First-principles data

Crystal & Space group & Theory & Remark & Magnetic moment [μB/atom] \\
\hline
ScMo3Mn8Al6C6 & Cm & DFT (r2SCAN) & the magnetic order is undecided & 0.00 \\
YAl4N5 & Pca21 & DFT (r2SCAN) & - & 0.00 \\